Calculated properties

Q: What does rev-vdW-DF2//r2SCAN+rVV10 give for the etch step (*O)2SiF2 + HCl(g) → (*O)SiClF2 + *OH (HCl breaking the Si-O back bond; once the site has reacted with 1 HF) on α-cristobalite SiO₂(101) with 4.9 ≡Si-OH per nm² (one OH per surface Si bearing it) (simulation cell with a 1.63 nm² cross-section parallel to the surface) (remark: r2SCAN+rVV10 missed its lab check on barriers)?
A: The reaction barrier with respect to the adsorbed reactant is 1.59 eV, the E_TS − E_separated reactants is 1.11 eV and the reverse reaction barrier is 0.89 eV.

Q: What does r2SCAN+rVV10 give for the etch step (*Si)2(*SiH)Si(NH2) + H2O(g) → (*Si)2Si(NH2)(OH) + *SiH2 (H2O breaking the Si-Si dimer bond) on Si(100)-2×1 with the dangling bond of every dimer atom saturated by one H (computational cell spanning 1.18 nm² in the surface plane) (remark: this method missed its lab check on barriers)?
A: The reaction barrier measured from the adsorbed initial state is 1.33 eV, the energy of the transition state with respect to the infinitely separated reactants is 0.97 eV and the E_a,rev is 2.01 eV.

Q: What does optB88-vdW//r2SCAN+rVV10 give for the reaction Cl* + Si2H6 → H* + SiH2(SiH3)Cl on Cl/Si₀.₅Ge₀.₅(100)-(2×1) (two Cl per dimer, one on each atom) (cell footprint 1.22 nm²) (remark: r2SCAN+rVV10 missed its lab check on barriers; a lower path may exist; a lower, reacted state exists; one random arrangement of the alloy)?
A: The energy barrier with respect to the adsorbed state is 1.35 eV.

Q: What does ωB97M-V//r2SCAN+rVV10 give for the reaction Ru(acac)2(CO)2 → Ru(acac)2(CO)* + CO (Ru(acac)2(CO)2 = bis(acetylacetonato)dicarbonylruthenium) on beta-Si₃N₄ (0001) with 6.0 OH and 6.0 NH groups per nm² (cell footprint 1.50 nm²) (remark: r2SCAN+rVV10 missed its lab check on barriers; a lower path may exist; the saddle may be that of another motion; the slab has a lower form)?
A: The energy barrier with respect to the adsorbed state is 1.80 eV and the energy of the transition state with respect to the separated reactants is 0.82 eV.